DFT results

LDA gives polar orthorhombic (Pca21) ZrO2 with Al on 6.25% of the cation sites and W on 3.12% of the cation sites (stress-free, single Zr29Al2WO64 special quasirandom structure, collective polarization reversal through the nonpolar tetragonal intermediate) (remark: the same calculation in r2SCAN+rVV10 missed its lab check; the tetragonal structure is distorted; real films switch at far lower fields) an intrinsic coercive field from the maximum slope of the switching path, forward of 7.4 MV/cm and a homogeneous-switching coercive field from the path's steepest slope, backward of 7.5 MV/cm.